Simulation summary

Al4Te2SeS (space group P3m1), Ge substituting for Al (site 2 of 4), 1 in 16
functional: PBE+D3(BJ)
substitution energy: 1.53 eV

B20 cobalt monogermanide, (001) face, 9.3 Å thick film
functional: SCAN
work function: 4.57 eV